Computed values

Calculations on CH$_{3}$CH(CH$_{3}$)OH* → CH$_{3}$C(CH$_{3}$)OH* + H* on Ru(0001) precovered with 2.9 PF$_{3}$/nm² (periodic surface cell of 1.02 square nanometres) with harmonic transition-state theory on r²SCAN+rVV10//rev-vdW-DF2 (remark: the same calculation in rev-vdW-DF2 missed its lab check on clean surfaces' barriers; any barrier to entering the layer is left out; may be too fast, as any rise to the separated fragments isn't counted) yield a log10 of the reaction probability per collision from the gas (300 °C, if the layer doesn't block it) of -0.2.